With DD-RSH-CAM, we obtain for F on O's site in rutile SnO2 in P42/mnm a shortest F–Sn bond length, q = +1 of 2.20 Å and an off-center displacement of F (charge state +1) of 0.02 Å.